Relaxed structures from a DFT study of these cases:
- tetrakis(dimethylamido)hafnium adsorbed on a full inhibitor layer of imidazole (bound by imidazole + OH* → C3H3N2* + H2O; 3.3 per nm²) on amorphous HfO2 with 6.7 OH per nm²
- the reaction O-H* + Hf(NMe2)4 → O-Hf(NMe2)3* + HNMe2 (Hf(NMe2)4 = tetrakis(dimethylamido)hafnium) at a full inhibitor layer of imidazole (bound by imidazole + OH* → C3H3N2* + H2O; 3.3 per nm²) on amorphous HfO2 with 6.7 OH per nm²
- the reaction Hf(NMe2)4 → HfC8H24N4(H)* (in which the surface's O-H bond parts, with what it took from the surface in brackets; Hf(NMe2)4 = tetrakis(dimethylamido)hafnium) at a full inhibitor layer of imidazole (bound by imidazole + OH* → C3H3N2* + H2O; 3.3 per nm²) on amorphous HfO2 with 6.7 OH per nm²
- the reaction [C3H3N2]H* + Hf(NMe2)4 → [C3H3N2]Hf(NMe2)3* + HNMe2 (Hf(NMe2)4 = tetrakis(dimethylamido)hafnium) at a full inhibitor layer of imidazole (bound by imidazole + OH* → C3H3N2* + H2O; 3.3 per nm²) on amorphous HfO2 with 6.7 OH per nm²
- tetrakis(dimethylamido)hafnium adsorbed on a full inhibitor layer of imidazole (bound by imidazole + OH* → C3H3N2* + H2O; 3.3 per nm²), less one molecule per cell, on amorphous HfO2 with 6.7 OH per nm²
- the reaction Hf(NMe2)4 → HfC8H24N4(H)* (in which the surface's O-H bond parts, with what it took from the surface in brackets; Hf(NMe2)4 = tetrakis(dimethylamido)hafnium) at a full inhibitor layer of imidazole (bound by imidazole + OH* → C3H3N2* + H2O; 3.3 per nm²), less one molecule per cell, on amorphous HfO2 with 6.7 OH per nm²
- the reaction O-H* + Hf(NMe2)4 → O-Hf(NMe2)3* + HNMe2 (Hf(NMe2)4 = tetrakis(dimethylamido)hafnium) at a full inhibitor layer of imidazole (bound by imidazole + OH* → C3H3N2* + H2O; 3.3 per nm²), less one molecule per cell, on amorphous HfO2 with 6.7 OH per nm²
- the reaction [C3H3N2]H* + Hf(NMe2)4 → [C3H3N2]Hf(NMe2)3* + HNMe2 (Hf(NMe2)4 = tetrakis(dimethylamido)hafnium) at a full inhibitor layer of imidazole (bound by imidazole + OH* → C3H3N2* + H2O; 3.3 per nm²), less one molecule per cell, on amorphous HfO2 with 6.7 OH per nm²

They can include metastable forms and reference structures, such as a clean host or a free molecule. Learned potentials proposed many of the starting structures, and made any amorphous part.

A slab (C17H44Hf29N10O60), relaxed in r2SCAN+rVV10 with the first 49 atoms held:
160
Lattice="11.0452 0 0 -0.3012 10.8186 0 0 0 32.5" pbc="T T F"
H 3.936 6.808 6
O 4.147 7.473 6.655
H 0.503 1.544 7.021
H 2.618 3.776 7.005
O 1.034 0.885 7.479
O 1.971 3.436 7.627
H 6.892 8.544 7.691
O 1.544 9.102 7.869
O 9.528 8.735 8.066
Hf 3.057 7.979 8.209
H 4.377 10.627 8.22
O 2.018 6.307 8.3
O 4.565 9.685 8.312
O 6.901 8.257 8.61
Hf -0.088 9.996 8.559
O 10.165 4.413 8.75
Hf 2.333 1.742 8.914
O 4.261 1.958 8.916
Hf 1.026 4.792 8.981
H 6.879 6.044 8.958
O 9.872 0.572 9.287
O 6.962 5.309 9.578
O 7.571 2.533 9.751
Hf 8.725 8.243 9.782
O 1.72 0.124 9.932
Hf 5.617 9.168 10.042
O 1.548 3.061 10.13
Hf 8.717 4.309 10.109
O 3.958 7.954 10.117
Hf 5.618 2.347 10.356
O 9.403 6.454 10.389
O 10.53 9.066 10.431
O 5.564 0.263 10.567
Hf 8.797 1.012 10.78
O 7.66 9.826 10.836
O 0.983 5.385 10.872
O 5.046 4.194 10.951
O 6.887 7.56 10.973
O 9.74 2.813 11.216
Hf 6.206 5.764 11.69
O 1.466 8.172 11.661
Hf 0.733 10.249 11.7
Hf -0.152 6.857 11.828
Hf 0.517 3.438 11.92
O 7.726 4.499 11.956
O 4.279 2.079 12.061
O 6.846 1.814 12.203
Hf 3.387 7.977 12.179
O 5.192 9.052 12.168
O 9.934 0.167 12.276
O 0.974 1.462 12.34
O 4.183 6.125 12.324
O 10.29 5.027 12.576
O 2.787 10.191 12.577
Hf 5.152 0.307 12.659
Hf 4.047 4.012 12.829
O 9.401 8.097 12.809
Hf 7.382 8.695 12.757
O 2.09 3.866 13.113
O 6.762 6.878 13.453
O 6.687 10.451 13.529
Hf 7.494 3.138 13.57
O 5.822 4.319 13.635
O 0.439 9.898 13.715
O 0.415 6.852 13.892
Hf 10.768 1.049 13.982
O -0.063 3.138 14.188
O 8.857 1.74 14.316
O 3.048 8.122 14.252
O 4.434 0.069 14.603
Hf 10.307 5.156 14.557
O 8.317 4.744 14.746
Hf 2.225 10.056 14.734
Hf 10.183 8.584 14.758
H 5.79 5.011 14.923
O 3.265 5.196 14.855
O 7.913 8.711 14.894
O 6.515 1.906 14.966
O 1.567 1.2 15.069
O 3.904 2.859 15.051
Hf 1.871 3.275 15.081
Hf 7.906 0.147 15.181
Hf 7.548 6.601 15.316
Hf 2.019 6.785 15.441
O 9.613 10.502 15.374
O 9.556 6.803 15.601
O 0.831 5.016 15.784
O 0.995 8.619 15.826
O 5.876 5.469 15.857
Hf 4.93 1.433 16.018
H 9.686 3.54 16.54
Hf 4.111 4.788 16.696
O 6.592 0.197 16.786
H 4.221 9.051 16.816
N 3.361 0.009 17.027
O 3.046 6.389 17.096
O 2.407 3.525 17.153
H 10.62 1.484 17.422
H 8.157 3.309 17.359
N 7.469 7.288 17.423
H 5.402 7.759 17.375
C 3.498 9.581 17.417
O 5.015 2.9 17.523
C 9.169 3.727 17.496
H 1.677 4.039 17.523
H 6.282 10.364 17.545
H 9.072 4.807 17.645
C 6.38 8.014 17.751
C 2.453 0.354 18.021
H 1.929 1.295 17.993
H 9.515 7.544 18.012
C 8.505 7.91 18.088
H 9.071 1.185 18.231
C 10.047 1.688 18.341
H 4.771 2.754 18.441
N 2.963 9.136 18.532
N 9.88 3.109 18.585
H 1.05 5.687 18.647
N 6.625 9.042 18.559
H 0.352 7.294 18.703
N 4.979 5.372 18.776
C 7.983 8.969 18.782
C 2.111 10.14 18.919
H 6.668 4.061 19.024
H 10.58 1.202 19.165
H 3.77 7.104 19.179
C 0.715 6.472 19.336
C 6.129 4.915 19.394
H 8.489 9.684 19.413
C 4.588 6.446 19.451
H 1.507 10.046 19.809
H 1.607 6.852 19.853
H 3.109 2.79 20.075
H 2.521 4.461 20.104
Hf 10.509 3.959 20.334
N 10.756 5.974 20.257
C 6.426 5.724 20.446
N 5.432 6.675 20.469
H 7.806 2.255 20.556
H 9.771 7.812 20.604
C 2.536 3.524 20.667
N 1.196 3.051 20.934
H 5.404 7.497 21.048
H 7.245 5.708 21.145
C 10.284 7.009 21.15
H 1.765 1.03 21.213
C 7.95 2.571 21.591
H 3.101 3.708 21.595
C 1.213 1.834 21.72
N 9.089 3.454 21.693
H 0.068 7.467 21.712
H 0.196 1.478 21.908
H 7.022 3.057 21.928
H 9.575 6.599 21.875
H 8.082 1.667 22.207
H 1.696 1.99 22.698
C 9.354 3.858 23.06
H 10.259 4.476 23.116
H 8.528 4.449 23.485
H 9.512 2.992 23.72

A slab (C9H20Hf28N6O60), relaxed in r2SCAN+rVV10 with the first 49 atoms held:
123
Lattice="11.0452 0 0 -0.3012 10.8186 0 0 0 30" pbc="T T F"
H 3.936 6.808 6
O 4.147 7.473 6.655
H 0.503 1.544 7.021
H 2.618 3.776 7.005
O 1.034 0.885 7.479
O 1.971 3.436 7.627
H 6.892 8.544 7.691
O 1.544 9.102 7.87
O 9.528 8.735 8.066
Hf 3.057 7.979 8.209
H 4.377 10.627 8.22
O 2.018 6.307 8.3
O 4.565 9.685 8.312
O 6.901 8.257 8.61
Hf -0.088 9.996 8.559
O 10.165 4.413 8.75
Hf 2.333 1.742 8.914
O 4.261 1.958 8.916
Hf 1.026 4.792 8.981
H 6.879 6.044 8.958
O 9.872 0.572 9.287
O 6.962 5.309 9.578
O 7.571 2.533 9.751
Hf 8.725 8.243 9.782
O 1.72 0.124 9.932
Hf 5.617 9.168 10.042
O 1.548 3.061 10.13
Hf 8.717 4.309 10.109
O 3.958 7.954 10.117
Hf 5.618 2.347 10.356
O 9.403 6.454 10.389
O 10.53 9.066 10.431
O 5.564 0.263 10.567
Hf 8.797 1.012 10.78
O 7.66 9.826 10.836
O 0.983 5.385 10.872
O 5.046 4.194 10.951
O 6.887 7.56 10.973
O 9.74 2.813 11.216
Hf 6.206 5.764 11.69
O 1.466 8.172 11.661
Hf 0.733 10.249 11.7
Hf -0.152 6.857 11.828
Hf 0.517 3.438 11.92
O 7.726 4.499 11.956
O 4.279 2.079 12.061
O 6.846 1.814 12.203
Hf 3.387 7.977 12.179
O 5.192 9.052 12.168
O 9.932 0.166 12.275
O 0.97 1.462 12.336
O 4.185 6.124 12.327
O 10.281 5.026 12.566
O 2.79 10.192 12.572
Hf 5.149 0.305 12.657
Hf 4.047 4.013 12.827
O 9.402 8.101 12.806
Hf 7.382 8.691 12.757
O 2.09 3.859 13.114
O 6.777 6.867 13.455
O 6.687 10.447 13.524
Hf 7.487 3.134 13.576
O 5.817 4.313 13.645
O 0.438 9.903 13.715
O 0.415 6.848 13.881
Hf 10.763 1.05 13.979
O -0.07 3.138 14.183
O 8.85 1.734 14.315
O 3.048 8.125 14.253
Hf 10.298 5.151 14.544
O 4.437 0.074 14.6
Hf 2.226 10.062 14.74
O 8.324 4.715 14.798
Hf 10.182 8.59 14.754
H 5.779 5.026 14.941
O 3.253 5.192 14.855
O 7.909 8.71 14.895
O 6.507 1.894 14.971
O 1.565 1.206 15.061
O 3.897 2.857 15.081
Hf 1.865 3.278 15.083
Hf 7.9 0.137 15.179
Hf 7.552 6.598 15.329
Hf 2.004 6.788 15.427
O 9.61 10.504 15.374
O 9.558 6.804 15.58
O 0.805 5.011 15.78
O 0.99 8.617 15.819
O 5.862 5.489 15.868
Hf 4.927 1.423 16.028
Hf 4.093 4.795 16.702
O 6.588 0.172 16.789
H 4.241 9.043 16.936
N 3.003 10.783 16.981
O 3.008 6.393 17.088
O 2.379 3.563 17.161
N 7.521 7.285 17.434
H 5.444 7.721 17.444
O 5.006 2.917 17.519
H 1.685 4.148 17.493
C 3.501 9.601 17.489
H 6.296 10.344 17.549
H 1.809 1.264 17.825
C 6.429 7.992 17.793
C 2.383 0.362 17.946
H 9.583 7.583 17.974
C 8.565 7.923 18.077
H 4.904 2.792 18.465
N 6.677 9.023 18.596
N 2.993 9.245 18.646
N 4.887 5.421 18.8
C 8.041 8.971 18.785
C 2.097 10.245 18.941
H 6.712 4.31 19.042
H 3.514 7.029 19.183
C 6.077 5.093 19.419
H 8.552 9.692 19.405
C 4.387 6.457 19.464
H 1.511 10.222 19.848
C 6.29 5.943 20.461
N 5.202 6.784 20.475
H 5.096 7.616 21.032
H 7.103 6.039 21.157
